Calculated properties

Calculations on a substitutional Sn impurity at the P site (Sn_P) in monoclinic InNa3P2O8 [C2/m, No. 12] (1 of 8 replaced) with DFT-HSE06 yield a lattice constant a of 8.815 Å, a lattice constant b of 5.564 Å, a lattice constant c of 7.053 Å, a mean distance from the doped site to its 4 nearest neighbours of 1.927 Å and a change in volume per atom of 3.193 %.

With r2SCAN+D3(BJ), we obtain for a substitutional As impurity at the S site (As_S) (site 1 of 3) in trigonal Sn2HfS6 [P-3m1, No. 164] (1 of 24 replaced) a lattice constant a of 3.645 Å, a lattice constant c of 17.89 Å, a mean distance from the doped site to its 3 nearest neighbours of 2.719 Å and a change in volume per atom of 0.566 %.

Calculations on a substitutional Mg impurity at the Ag site (Mg_Ag) in monoclinic silver(I) carbonate (1 of 12 replaced) with DFT-r2SCAN yield a lattice constant a of 3.189 Å, a lattice constant b of 9.744 Å, a lattice constant c of 4.881 Å, a mean distance from the doped site to its 3 nearest neighbours of 1.983 Å and a change in volume per atom of 0.622 %.

With DFT-r2SCAN, we obtain for orthorhombic vanadium(II) selenide [Cmcm, No. 63] a lattice constant a of 3.840 Å, a lattice constant b of 6.373 Å and a lattice constant c of 6.032 Å.